Task: estimate the DFT (r2SCAN) result for Mg incorporated on the Si sublattice next to the Cu interstitial in α-quartz silicon(IV) oxide (charge -1) (remark: such values missed their lab check).
Answer: initial-state ΔBE(Si 2p) vs. defect-free crystal (single atom at r = 4.2 Å from defect center) -0.08 eV

Q: What does DFT (r2SCAN) give for As incorporated on the Si sublattice next to F incorporated on the C sublattice in 4H-carborundum (4H polytype, charge +2, on the C site with 4 Si at 1.89 Å and the Si site with 4 C at 1.89 to 1.90 Å) (remark: such values missed their lab check)?
A: The ΔE_B(Si 2p) relative to the perfect crystal (initial state, mean of 2 atoms 2.3 Å from the defect centre) is 1.79 eV, the initial-state ΔBE(C 1s) vs. defect-free crystal (single atom at r = 2.6 Å from defect center) is 1.22 eV, the initial-state ΔBE(Si 2p) vs. defect-free crystal (single atom at r = 2.7 Å from defect center) is 1.72 eV, the initial-state ΔBE(C 1s) vs. defect-free crystal (single atom at r = 2.7 Å from defect center) is 1.13 eV, the initial-state ΔBE(C 1s) vs. defect-free crystal (single atom at r = 2.8 Å from defect center) is 1.12 eV and the ΔE_B(C 1s) relative to the perfect crystal (initial state, mean of 2 atoms 3.0 Å from the defect centre) is 0.96 eV.

Q: What does DFT (r2SCAN) give for Te on a lattice site next to Te on a lattice site in Si (elemental silicon) (charge 0) (remark: such values missed their lab check; one k-point can split like atoms by about 0.3 eV; the frozen core may make Si's shifts 10 to 20% too large)?
A: The ΔE_B(Si 2p) relative to the perfect crystal (initial state, mean of 2 atoms 5.3 Å from the defect centre) is 0.13 eV.